Computed values

[WC] HfTiO4 (hafnium titanate) in P2_1/m, (010) surface, 7.3-Å-thick slab (remark: doubtful: it includes the strain energy of another functional's geometry): E_surf = 0.72 J m⁻²
[PET-OMat-S (machine-learned potential)] HfCoSi in F-43m, (110) surface, 8.1 Å film: E_surf = 1.59 J m⁻²
[MACE-MPA-0 (machine-learned potential)] MoFePt2 in P4/mmm, (110) surface, 3.8 Å film: E_surf = 2.20 J m⁻²
[r2SCAN+D3(BJ)] Ga2GeSiO7 in Cm, (010) surface, 4.1-Å-thick slab: E_surf = 2.08 J m⁻²
[PET-OMAD-S (machine-learned potential)] Ca2Cl3Br in P-6m2, (11-20) surface, 4.7-Å-thick slab: E_surf = 0.11 J m⁻²
[PET-OMat-S (machine-learned potential)] GaAlSbAs in R3m, (11-20) surface, 6.3-Å-thick slab: E_surf = 0.55 J m⁻²
[GGA-PBEsol] Ba2AgSb in Fm-3m, (110) surface, 5.8-Å-thick slab: E_surf = 0.49 J m⁻²
[AM05] Zr2Si in I4/mcm, (101) surface, 4.1 Å film (remark: doubtful: it includes the strain energy of another functional's geometry): E_surf = 2.25 J m⁻²
[MEAM (force field)] PtCu2 in P-3m1, (11-20) surface, 4.0-Å-thick slab: E_surf = 1.68 J m⁻²
[GGA-PBEsol] YScIn2N4 in C2/m, (010) surface, 5.0 Å film: E_surf = 2.25 J m⁻²
[PET-OMat-S (machine-learned potential)] Mn2Ru3 in Immm, (001) surface, 6.6-Å-thick slab (remark: not the ground state): E_surf = 2.73 J m⁻²
[GGA-PBE] L12 PdNi3 in Pm-3m, (111) surface, 6.3-Å-thick slab: E_surf = 1.69 J m⁻²
[MACE-MPA-0 (machine-learned potential)] CoFe in R-3m, (11-20) surface, 6.4 Å film: E_surf = 2.35 J m⁻²
[PW91] CuPt-type InGaAs2, (11-20) surface, 4.2-Å-thick slab (remark: doubtful: it includes the strain energy of another functional's geometry): E_surf = 0.37 J m⁻²
[GGA-PBEsol] 4H-silver, (0001) surface, 7.1-Å-thick slab: E_surf = 0.98 J m⁻² [observed: Ag (Fm-3m): mean surface energy 1.14 J/m²]
[EAM (force field)] FeCoNi in Imm2, (010) surface, 8.7 Å film: E_surf = 1.85 J m⁻²
[PET-OMat-S (machine-learned potential)] PtInGa in F-43m, (110) surface, 10.9-Å-thick slab: E_surf = 0.69 J m⁻²
[AM05] Pt2GeSi in Pmc2_1, (010) surface, 18.1-Å-thick slab (remark: doubtful: it includes the strain energy of another functional's geometry): E_surf = 1.89 J m⁻²
[GGA-PBEsol] Ga2AlAs2Sb in Pmn21, (100) surface, 6.2 Å film: E_surf = 0.70 J m⁻²
[GGA-PBEsol] TiWSi4 in Amm2, (010) surface, 5.0-Å-thick slab: E_surf = 2.13 J m⁻²
[GGA-PBE] beta-NaFeO2-type zinc germanium nitride, (100) surface, 5.4-Å-thick slab (remark: doubtful: it includes the strain energy of another functional's geometry): E_surf = 1.65 J m⁻²
[EAM (force field)] CoPdNi2 in C2/m, (010) surface, 3.9-Å-thick slab: E_surf = 1.98 J m⁻²
[r²SCAN] K5Cl3Br2 in C2/m, (100) surface, 19.9-Å-thick slab: E_surf = 0.36 J m⁻²
[DFT-LDA] Li2ZnGe in F-43m, (110) surface, 4.3-Å-thick slab (remark: doubtful: it includes the strain energy of another functional's geometry): E_surf = 0.88 J m⁻²